Computed values

rev-vdW-DF2 run on the reaction cyclo[CH2CH2CH2CH2CH2CH2CH2CH]* → cyclo[CH2CH2CH2CH2CH2CH2CHCH]* + H* on Rh(111) (remark: not checked against measurements) finished: reaction energy for separately adsorbed reactants and products = -0.57 eV
rev-vdW-DF2//r2SCAN+rVV10 run on Si0.5Ge0.5(100)-(2×1), with one Cl on each dimer atom, reaction B2H6 → B2H5* + H*, 1.22 nm² cell (remark: not checked against measurements; one random arrangement of the alloy) finished: ΔE_rxn (separated reactants → adsorbed products) = 0.65 eV
r2SCAN+rVV10 run on clean Ru(0001) surface, reaction HfCl4 → HfCl3* + Cl* at a full inhibitor layer of butylphosphonic acid (bound by BuPO3H2 → PC4H10O3* + ½ H2; 5.7 per nm²), less one molecule per cell,, 1.57 nm² cell (remark: not checked against measurements; the inhibitors move aside, over an unknown barrier; the reference layer relaxed to a lower form) finished: ΔE_rxn (separated reactants → adsorbed products) = -1.19 eV
optB88-vdW//rev-vdW-DF2 run on the reaction H2* → 2 H* on Sc/Si-terminated ScSi(010) (axes c < a < b) (remark: not checked against measurements) finished: reaction energy for separately adsorbed reactants and products = -0.60 eV
optB88-vdW//r2SCAN+rVV10 run on a-TiO₂ with a surface OH coverage of 4.1 per nm², reaction O-H* + Ru(EtCp)2 → O-Ru(EtCp)* + EtCpH (Ru(EtCp)2 = bis(ethylcyclopentadienyl)ruthenium) at a full inhibitor layer of ethanol (bound by EtOH + OH* → C2H5O* + H2O; 4.1 per nm²), less one molecule per cell,, 1.46 nm² cell (remark: not checked against measurements; one patch of a glass that a learned potential made) finished: ΔE_rxn (separated reactants → adsorbed products) = 0.20 eV
optB88-vdW//rev-vdW-DF2 run on reaction TiI4* + Si* → TiI3* + SiI* on Si-terminated C54-TiSi2(111) (remark: this method puts whole depositions too far uphill; the surface itself rearranges) finished: reaction energy for separately adsorbed reactants and products = -0.36 eV
r2SCAN+rVV10//rev-vdW-DF2 run on the reaction CH3CH* → CH2CH* + H* on Ir(111) (remark: not checked against measurements) finished: reaction energy for separately adsorbed reactants and products = -0.38 eV
HSE06-D3(BJ)//r2SCAN+rVV10 run on hydroxylated wurtzite ZnO(0001), OH_br density = 5.6 nm⁻² (br = bridging), reaction OH* + CF3COOH → O2CCF3* + H2O (surface group's replacement), 1.08 nm² cell (remark: not checked against measurements; the polar slab has an unscreened field; the product isn't quite the equation's) finished: net reaction energy including product desorption, from separated reactants to separated products = -1.25 eV, energy of reaction from isolated reactants to adsorbed products, before any product desorbs = -2.22 eV, energy of desorption of the gaseous product = 0.97 eV
RPBE//rev-vdW-DF2 run on elementary step AlH(CH₃)₂* + RuF₅* → AlH(CH₃)₂F* + RuF₄* on Al-terminated RuAl(100) (remark: this method puts whole depositions too far uphill) finished: reaction energy for separately adsorbed reactants and products = -1.91 eV
optB88-vdW//rev-vdW-DF2 run on the reaction Al(N(CH3)2)(CH3)2* → Al(N(CH3)2)(CH3)* + CH3* on Mo(321) (remark: this method puts whole depositions too far uphill) finished: reaction energy for separately adsorbed reactants and products = -0.55 eV
optB88-vdW//rev-vdW-DF2 run on CCCCC(a) → CCC(a) + C2(a) at the Si-terminated Mo₃Si(110) surface (remark: not checked against measurements) finished: reaction energy for separately adsorbed reactants and products = 0.46 eV
optB88-vdW//rev-vdW-DF2 run on the reaction SiClCH3* → CH3* + SiCl* on Si-terminated ZrSi2(021) (axes c < a < b) (remark: not checked against measurements) finished: reaction energy for separately adsorbed reactants and products = -0.45 eV
rev-vdW-DF2 run on splitting of surface-bound NO into adsorbed nitrogen and oxygen atoms on Al/Co-terminated CoAl(110) (remark: not checked against measurements) finished: reaction energy for separately adsorbed reactants and products = -2.22 eV
r2SCAN+rVV10//rev-vdW-DF2 run on reaction Ni(tmeda)Cl2* + Si* → Ni(tmeda)Cl* + SiCl* on Si-terminated NiSi2(111), tmeda: tetramethylethylenediamine (remark: this method puts whole depositions too far uphill) finished: reaction energy for separately adsorbed reactants and products = -1.00 eV
rev-vdW-DF2//r2SCAN+rVV10 run on Si(100)(2×1)-H, one H atop each dimer atom, etch step (*O)(*Si)(*SiH)SiH + H2O2(g) → (*O)(*SiH)SiH(OH) + *Si(OH) (H2O2 breaking the Si-Si back bond; O inserted in one of its back bonds), 1.18 nm² cell (remark: not checked against measurements) finished: E(product) − E(separated reactants) = -4.72 eV
ωB97M-V//r2SCAN+rVV10 run on m-ZrO₂(001) surface hydroxylated with 7.5 bridge-bonded OH per nm², reaction O-H* + O-Hf(C5H5)(NMe2)2* → (O)2Hf(C5H5)(NMe2)* + HNMe2 (later ligand exchange; following O-H* + HfCp(NMe2)3 → O-Hf(C5H5)(NMe2)2* + HNMe2; the grafted Hf is bonded to two O and one OH of the surface), 1.07 nm² cell (remark: not checked against measurements) finished: reaction energy with products at infinite separation = 1.06 eV, reaction energy to the separated products at the best site found = 0.15 eV, ΔE_rxn (adsorbed products, before desorption) = 0.00 eV, energy of desorption of the gaseous product = 1.06 eV